DFT results

crystal & space group & theory & remark & linear EO (Pockels) coefficient r$_{31}$ [pm/V] & linear EO (Pockels) coefficient r$_{62}$ [pm/V] & linear EO (Pockels) coefficient r$_{53}$ [pm/V] & linear EO (Pockels) coefficient r$_{51}$ [pm/V] & linear EO (Pockels) coefficient r$_{21}$ [pm/V] & linear EO (Pockels) coefficient r$_{13}$ [pm/V] \\
\hline
monoclinic BaMg$_{3}$GeN$_{4}$ & Cm, No. 8 & r2SCAN & signs depend on the cell's orientation & -2.92 & 2.89 & -2.20 & 1.73 & 1.50 & 1.10 \\